DFT results

r2SCAN with half a core hole run on a-InGaZnO4 at a low density of 5.53 g/cm³, O atom (neighbours Ga at 1.84 Å (which has 3 O), Zn at 1.94 Å (4 O), Zn at 1.95 Å (4 O), Zn at 2.36 Å (5 O); 3.33 Å from the defect) at an O vacancy (charge 0; the missing O was bonded to 2 Ga and 3 Zn; nearest metals Zn at 1.7 Å, Ga at 1.7 Å, Ga at 2.3 Å, Zn at 2.4 Å and Zn at 2.5 Å), 1 eV smearing, energy calibration from the experimental ZnO peak position (remark: such values missed their lab check; a learned potential made the glass) finished: onset energy of the oxygen K-edge NEXAFS spectrum at the 0.25 Mb level = 531.60 eV, intensity-weighted mean energy of the O K-edge absorption (528–548 eV) = 539.14 eV, energy position of peak 1 of 3 in the O K-edge X-ray absorption near-edge structure = 535.4 eV, energy position of oxygen K-edge XANES peak 2 of 3 = 538.6 eV, hν at O K-edge XAS peak 3 of 3 = 547.2 eV
r2SCAN with a full core hole run on a-InGaZnO (In:Ga:Zn = 1:3:6), mean spectrum of 8 random O atoms, no defects, quench #3, broadening = 1 eV, energy calibrated to expt. ZnO peak (remark: such values missed their lab check; a learned potential made the glass) finished: onset energy of the oxygen K-edge NEXAFS spectrum at the 0.25 Mb level = 532.30 eV, intensity-weighted mean energy of the O K-edge absorption (528–548 eV) = 538.66 eV, energy position of peak 1 of 2 in the O K-edge X-ray absorption near-edge structure = 534.7 eV, energy position of oxygen K-edge XANES peak 2 of 2 = 537.7 eV
LAK with a full core hole on r2SCAN geometries run on amorphous In-Ga-Zn oxide (In:Ga:Zn = 2:1:2), random O atom, defect-free (remark: such values missed their lab check; a learned potential made the glass) finished: mean of 32 site-resolved O K-edge NEXAFS onsets (threshold of 0.25 Mb, spectra broadened by 1 eV and calibrated to the experimental peak of ZnO) = 531.90 eV, lower end of the range of oxygen K-edge onsets across 32 sites (defined at 0.25 Mb, 1 eV spectral broadening, energy axis calibrated with the measured ZnO peak) = 530.90 eV, O K-edge XAS leading-edge position at a cross section of 0.25 Mb, maximum over 32 absorbing sites, with 1 eV broadening and energies calibrated to the measured ZnO peak = 532.96 eV, spread (1 s.d.) of the X-ray absorption onset at the oxygen K edge among 32 sites = 0.51 eV, mean O K-edge leading-edge position at 0.25 Mb for the 4 sites with 2 Ga and 1 Zn in the first coordination shell (1 eV broadening, calibrated to the experimental ZnO peak position) = 532.53 eV, mean O K-edge leading-edge position at 0.25 Mb for the 3 sites with 1 Ga and 3 Zn in the first coordination shell (1 eV broadening, calibrated to the experimental ZnO peak position) = 532.65 eV
LAK with a full core hole on r2SCAN geometries run on a-InGaZnO (In:Ga:Zn = 3:1:2), O atom (neighbours Ga at 2.02 Å (which has 6 O), In at 2.17 Å (6 O), In at 2.19 Å (6 O), In at 2.22 Å (6 O)), no defects, quench #3, broadening = 1 eV, energy calibrated to expt. ZnO peak (remark: such values missed their lab check; a learned potential made the glass) finished: onset energy of the oxygen K-edge NEXAFS spectrum at the 0.25 Mb level = 531.97 eV, intensity-weighted mean energy of the O K-edge absorption (528–548 eV) = 538.24 eV, energy position of peak 1 of 2 in the O K-edge X-ray absorption near-edge structure = 534.3 eV, energy position of oxygen K-edge XANES peak 2 of 2 = 538.4 eV
r2SCAN with a full core hole run on a-InGaZnO (In:Ga:Zn = 1:2:1), O atom (of a hydroxyl; neighbours Ga at 1.85 Å (which has 4 O), In at 2.11 Å (6 O); H at 1.003 Å; 1.0 Å from the defect) at interstitial H (charge +1; as a hydroxyl; nearest metals Ga at 2.5 Å, Ga at 2.5 Å, In at 2.6 Å, Ga at 2.9 Å and Ga at 3.3 Å), 1 eV smearing, energy calibration from the experimental ZnO peak position (remark: such values missed their lab check; a learned potential made the glass) finished: onset energy of the oxygen K-edge NEXAFS spectrum at the 0.25 Mb level = 533.55 eV, intensity-weighted mean energy of the O K-edge absorption (528–548 eV) = 540.01 eV, energy position of peak 1 of 3 in the O K-edge X-ray absorption near-edge structure = 534.8 eV, energy position of oxygen K-edge XANES peak 2 of 3 = 539.6 eV, hν at O K-edge XAS peak 3 of 3 = 544.2 eV
r2SCAN with a full core hole run on a-InGaZnO (In:Ga:Zn = 2:1:1), O atom (neighbours Zn at 1.94 Å (which has 4 O), In at 2.07 Å (5 O), In at 2.19 Å (6 O), Ga at 2.32 Å (5 O)), no defects, quench #1, broadening = 1 eV, energy calibrated to expt. ZnO peak (remark: such values missed their lab check; a learned potential made the glass) finished: onset energy of the oxygen K-edge NEXAFS spectrum at the 0.25 Mb level = 531.70 eV, intensity-weighted mean energy of the O K-edge absorption (528–548 eV) = 538.40 eV, energy position of peak 1 of 4 in the O K-edge X-ray absorption near-edge structure = 533.8 eV, energy position of oxygen K-edge XANES peak 2 of 4 = 536.1 eV, hν at O K-edge XAS peak 3 of 4 = 537.9 eV, energy position of peak 4 of 4 in the O K-edge X-ray absorption near-edge structure = 540.6 eV
r2SCAN with half a core hole run on a-InGaZnO (In:Ga:Zn = 1:1:4), O atom (neighbours Ga at 1.91 Å (which has 4 O), Zn at 1.93 Å (4 O), Zn at 1.95 Å (4 O), Zn at 2.00 Å (3 O)), no defects, quench #1, broadening = 1 eV, energy calibrated to expt. ZnO peak (remark: such values missed their lab check; a learned potential made the glass) finished: onset energy of the oxygen K-edge NEXAFS spectrum at the 0.25 Mb level = 532.84 eV, intensity-weighted mean energy of the O K-edge absorption (528–548 eV) = 539.15 eV, energy position of peak 1 of 4 in the O K-edge X-ray absorption near-edge structure = 534.9 eV, energy position of oxygen K-edge XANES peak 2 of 4 = 536.6 eV, hν at O K-edge XAS peak 3 of 4 = 538.5 eV, energy position of peak 4 of 4 in the O K-edge X-ray absorption near-edge structure = 545.0 eV
r2SCAN with half a core hole run on a-Ga2O3, O atom (neighbours Ga at 1.85 Å (which has 4 O), Ga at 1.85 Å (4 O), Ga at 2.25 Å (5 O)), no defects, quench #1, broadening = 1 eV, energy calibrated to expt. ZnO peak (remark: such values missed their lab check; a learned potential made the glass) finished: onset energy of the oxygen K-edge NEXAFS spectrum at the 0.25 Mb level = 532.42 eV, intensity-weighted mean energy of the O K-edge absorption (528–548 eV) = 538.81 eV, energy position of peak 1 of 3 in the O K-edge X-ray absorption near-edge structure = 534.0 eV, energy position of oxygen K-edge XANES peak 2 of 3 = 538.0 eV, hν at O K-edge XAS peak 3 of 3 = 542.7 eV
r2SCAN with half a core hole run on amorphous ternary oxide containing indium and gallium in a mole ratio of 3 to 1, O atom (neighbours Ga at 1.94 Å (which has 6 O), In at 2.06 Å (6 O), In at 2.12 Å (6 O)), no defects, quench #4, broadening = 1 eV, energy calibrated to expt. ZnO peak (remark: such values missed their lab check; a learned potential made the glass) finished: onset energy of the oxygen K-edge NEXAFS spectrum at the 0.25 Mb level = 531.38 eV, intensity-weighted mean energy of the O K-edge absorption (528–548 eV) = 538.81 eV, energy position of peak 1 of 5 in the O K-edge X-ray absorption near-edge structure = 533.6 eV, energy position of oxygen K-edge XANES peak 2 of 5 = 535.1 eV, hν at O K-edge XAS peak 3 of 5 = 537.9 eV, energy position of peak 4 of 5 in the O K-edge X-ray absorption near-edge structure = 540.2 eV
r2SCAN with half a core hole run on a-InGaZnO (In:Ga:Zn = 1:3:2), mean spectrum of 8 random O atoms, no defects, quench #4, broadening = 1 eV, energy calibrated to expt. ZnO peak (remark: such values missed their lab check; a learned potential made the glass) finished: onset energy of the oxygen K-edge NEXAFS spectrum at the 0.25 Mb level = 532.51 eV, intensity-weighted mean energy of the O K-edge absorption (528–548 eV) = 539.15 eV, O K-edge XAS peak position (only peak) = 538.1 eV
LAK with a full core hole on r2SCAN geometries run on a-InGaZnO (In:Ga:Zn = 4:1:1), O atom (neighbours Ga at 1.85 Å (which has 4 O), In at 2.15 Å (6 O), In at 2.20 Å (5 O), In at 2.54 Å (6 O)), no defects, quench #1, broadening = 1 eV, energy calibrated to expt. ZnO peak (remark: such values missed their lab check; a learned potential made the glass) finished: onset energy of the oxygen K-edge NEXAFS spectrum at the 0.25 Mb level = 531.74 eV, intensity-weighted mean energy of the O K-edge absorption (528–548 eV) = 538.36 eV, energy position of peak 1 of 2 in the O K-edge X-ray absorption near-edge structure = 533.4 eV, energy position of oxygen K-edge XANES peak 2 of 2 = 538.6 eV
r2SCAN with a full core hole run on a-InGaZnO (In:Ga:Zn = 3:1:1), O atom (neighbours Zn at 1.92 Å (which has 4 O), Zn at 1.94 Å (4 O), Zn at 1.96 Å (4 O), In at 2.17 Å (6 O); 2.98 Å from the defect) at an O vacancy (charge 0; the missing O was bonded to 2 In and 2 Zn; nearest metals In at 1.7 Å, Zn at 2.1 Å, In at 2.2 Å, Zn at 2.6 Å and Ga at 3.2 Å), 1 eV smearing, energy calibration from the experimental ZnO peak position (remark: such values missed their lab check; a learned potential made the glass) finished: onset energy of the oxygen K-edge NEXAFS spectrum at the 0.25 Mb level = 532.30 eV, intensity-weighted mean energy of the O K-edge absorption (528–548 eV) = 538.67 eV, energy position of peak 1 of 2 in the O K-edge X-ray absorption near-edge structure = 535.4 eV, energy position of oxygen K-edge XANES peak 2 of 2 = 544.2 eV
r2SCAN with half a core hole run on amorphous ternary oxide containing indium and gallium in a mole ratio of 1 to 1, O atom (neighbours Ga at 1.89 Å (which has 4 O), In at 2.05 Å (4 O), In at 2.10 Å (5 O); 2.53 Å from the defect) at an O vacancy (charge +2; the missing O was bonded to 3 In and 1 Ga; nearest metals In at 2.2 Å, Ga at 2.3 Å, In at 2.5 Å, In at 2.6 Å and Ga at 3.8 Å), 1 eV smearing, energy calibration from the experimental ZnO peak position (remark: such values missed their lab check; a learned potential made the glass) finished: onset energy of the oxygen K-edge NEXAFS spectrum at the 0.25 Mb level = 531.47 eV, intensity-weighted mean energy of the O K-edge absorption (528–548 eV) = 538.66 eV, energy position of peak 1 of 3 in the O K-edge X-ray absorption near-edge structure = 535.5 eV, energy position of oxygen K-edge XANES peak 2 of 3 = 537.7 eV, hν at O K-edge XAS peak 3 of 3 = 543.5 eV
LAK with a full core hole on r2SCAN geometries run on amorphous In-Zn oxide (In:Zn = 1:3), O atom (neighbours Zn at 2.02 Å (which has 4 O), Zn at 2.04 Å (4 O), Zn at 2.05 Å (4 O), In at 2.20 Å (5 O); 2.07 Å from the defect) at an O vacancy (charge +2; the missing O was bonded to 1 In and 3 Zn; nearest metals Zn at 1.9 Å, In at 2.6 Å, Zn at 2.7 Å, Zn at 2.7 Å and Zn at 3.1 Å), 1 eV broadening, energy scale calibrated to ZnO's measured peak (remark: such values missed their lab check; a learned potential made the glass) finished: onset energy of the oxygen K-edge NEXAFS spectrum at the 0.25 Mb level = 531.38 eV, intensity-weighted mean energy of the O K-edge absorption (528–548 eV) = 538.22 eV, energy position of peak 1 of 3 in the O K-edge X-ray absorption near-edge structure = 533.6 eV, energy position of oxygen K-edge XANES peak 2 of 3 = 540.4 eV, hν at O K-edge XAS peak 3 of 3 = 542.9 eV
r2SCAN with half a core hole run on amorphous In-Ga-Zn oxide (In:Ga:Zn = 2:2:1), O atom (neighbours Ga at 1.88 Å (which has 4 O), Zn at 1.96 Å (4 O), In at 2.06 Å (6 O)), defect-free, quenched sample 4, 1 eV broadening, energy scale calibrated to ZnO's measured peak (remark: such values missed their lab check; a learned potential made the glass) finished: onset energy of the oxygen K-edge NEXAFS spectrum at the 0.25 Mb level = 531.48 eV, intensity-weighted mean energy of the O K-edge absorption (528–548 eV) = 538.80 eV, energy position of peak 1 of 3 in the O K-edge X-ray absorption near-edge structure = 536.8 eV, energy position of oxygen K-edge XANES peak 2 of 3 = 539.9 eV, hν at O K-edge XAS peak 3 of 3 = 545.2 eV
LAK with a full core hole on r2SCAN geometries run on a-InGaZnO (In:Ga:Zn = 4:2:3), O atom (of a hydroxyl; neighbours In at 2.08 Å (which has 6 O), In at 2.20 Å (5 O); H at 0.971 Å; 0.97 Å from the defect) at interstitial H (charge +1; as a hydroxyl; nearest metals Ga at 2.4 Å, Zn at 2.5 Å, In at 2.5 Å, Zn at 2.7 Å and In at 2.7 Å), 1 eV smearing, energy calibration from the experimental ZnO peak position (remark: such values missed their lab check; a learned potential made the glass) finished: onset energy of the oxygen K-edge NEXAFS spectrum at the 0.25 Mb level = 533.20 eV, intensity-weighted mean energy of the O K-edge absorption (528–548 eV) = 539.29 eV, energy position of peak 1 of 2 in the O K-edge X-ray absorption near-edge structure = 535.1 eV, energy position of oxygen K-edge XANES peak 2 of 2 = 538.0 eV